First-principles data

When Sc2PdGe (Fm-3m) is calculated with r²SCAN, the interband ε2 (3 eV) is 11 and the interband ε2 (5 eV) is 15. Measurements on PbTe (Fm-3m) find a smallest direct gap of 0.32 eV (rocksalt, 300 K) and a band gap of 0.3 eV (298 K). We ran r²SCAN+rVV10 on rock-salt PbTe (Fm-3m) and found that its computed least direct gap is 1.02 eV and its computed band gap with spin-orbit coupling is 0.09 eV. When tetragonal Cu4 Ge3 Si1 Y2 (P-4m2) is calculated with r²SCAN, the density is 6.84 g/cm³. We ran r²SCAN on trigonal C1 Ge6 Zr10 (P-31m) and found that its reflectance (450 nm) is 47 %, its reflectance (550 nm) is 47 %, its reflectance (633 nm) is 47 % and its reflectance (650 nm) is 46 %. When orthorhombic O8 P2 Ta1 (Pnma) is calculated with r²SCAN, the magnetisation is 0.077 T. We ran r²SCAN+rVV10 on the 119Sn Mössbauer spectrum of Cs2SnTe4 (Pnma) and found that its isomer shift against CaSnO3 or SnO2 (Sn) is 2.00 mm/s, its quadrupole splitting (Sn) is 0.98 mm/s, its field gradient Vzz (Sn) is -10.9 ×10²¹ V/m² and its field gradient's asymmetry (Sn) is 0.73. When monoclinic Ca2 Ga1 Pd2 (C2/c) is calculated with r²SCAN, the volume is 21.3 Å³/atom. We ran r²SCAN+U on monoclinic F1 Na2 O2 Ti1 (C2/m) and found that its nearest neighbours (Ti–O) is 2.03 Å, its nearest neighbours (Na–F) is 2.26 Å and its nearest neighbours (Na–O) is 2.40 Å.